crystal & symmetry & system & theory & remark & surface energy per unit area [J/m^2] \\
\hline
Ba3AgCdS3F3(111) surface & No. 21 & - & r²SCAN & - & 0.54 \\
Pd8InB(0001) surface & No. 148 & - & r²SCAN & - & 1.31 \\
Mo3NiPt2 & P21/m & (31-1) surface, no spin & r²SCAN & - & 2.68 \\
Pm2Sn2O7(111) surface & No. 227 & - & r²SCAN+rVV10 & may be polar & 1.90 \\
La2SiC & P21/m & (100) surface & r²SCAN & - & 0.47 \\
K2Ge2SiO7(001) surface & No. 4 & - & r²SCAN & - & 0.50 \\
Zr5Ge4(101) surface & No. 92 & - & r²SCAN & - & 1.66 \\
ZrAu4Al2 & I4/mmm & (112) surface & r²SCAN & - & 1.07 \\
BaNd2PdO5(110) surface & No. 127 & - & r²SCAN+rVV10 & - & 1.68 \\
LiGe10MoTe8Se4(11-20) surface & No. 156 & - & r²SCAN+rVV10 & - & 0.52 \\
CoIr2(10-11) surface & No. 194 & - & LDA & - & 3.08 \\
La2Ni2Ir & C2/m & (001) surface, no spin & r²SCAN & - & 0.39 \\